| Crystal | Space group | Functional | Heat of formation [eV per atom] | experiment |
|---|---|---|---|---|
| ScNi₂Si | P6₃/mmc, #194 | DFT-r2SCAN | -0.75 | - |
| Sb2Te3 | C2/m | r2SCAN+rVV10 | -0.13 | Sb2Te3 (rhombohedral, R-3m): formation enthalpy = -56.5 kJ/mol, or -0.117 eV/atom (298 K) |
| LaTeS | P4/nmm, #129 | r2SCAN+rVV10 | -1.90 | - |
| CaRhZn2 | Cmcm | DFT-r2SCAN | -0.44 | - |
| C₄H₁₄N₂O₆P₂Zn₂ | P2₁/c, #14 | r2SCAN+rVV10 | -0.85 | - |
| Ag₅Au₆Ga | Cmmm, #65 | DFT-r2SCAN | -0.07 | - |
| La₂Au₃Zn₄Ge | P-4m2, #115 | DFT-r2SCAN | -0.59 | - |
| Ta2NiRuSn2 | I-42d | DFT-r2SCAN | -0.28 | - |
| Ti6CoCu | I4/mmm | DFT-r2SCAN | -0.09 | - |
| CsTlSnS₃ | P-1, #2 | r2SCAN+rVV10 | -0.83 | - |
| CaLa₂Mg₂ | Cmcm, #63 | DFT-r2SCAN | -0.07 | - |
| Ba₂GaGe₃ | Fmmm, #69 | DFT-r2SCAN | -0.58 | - |
| Ra₂LaPaO₆ | Fm-3m, #225 | DFT-r2SCAN | -3.48 | - |
| Ce₃Ti₂N₆ | I4/mmm, #139 | DFT-r2SCAN | -1.76 | - |
| Ba2Mg12Au7 | P-6 | DFT-r2SCAN | -0.55 | - |
| TlAgCu₂F₈ | I422, #97 | r2SCAN+U | -1.81 | - |